Formula, Theory, Closest Cl(ads)–W(surf) contact [angstrom], C–H bond distance in the adsorbate [angstrom], C–Si bond distance in the adsorbate [angstrom], Largest Si-Cl bond length inside the adsorbate [angstrom]
SiCl3CH3 adsorbed on W(110), rev-vdW-DF2, 2.75, 1.10, 1.84, 2.10